Simulation summary

When Sr3Si4 in C2/c is calculated with r²SCAN, the cell volume per atom is 25.5 Å3/atom.
When AgMgInS3 in Cm is calculated with HSE, the valence-band Nv*K* at the HSE06 level is 4.0, the mh* in the lightest direction (HSE06) is 0.37 m_e, the largest eigenvalue of the HSE06 hole effective mass tensor is 15.79 m_e, the minimum vertical separation between the two highest valence bands near the VBM (HSE06) is 0.50 eV, the assured hole Fermi surface complexity factor (HSE06) is 3.4 and the assured m*_DOS,h (HSE06) is 2.13 m_e.
We ran HSE on rhombohedral Ba3NiO4 in #161 and found that its theoretical energy gap is 3.57 eV.
We ran HSEsol on tetragonal Sn2MoO6 in #136 and found that its maximum magnetic moment on an individual atom is 1.06 μB, its volume magnetization μ0M is 0.00 T and its energy of the lowest non-ferromagnetic order relative to the ferromagnetic state is -12 meV per magnetic atom.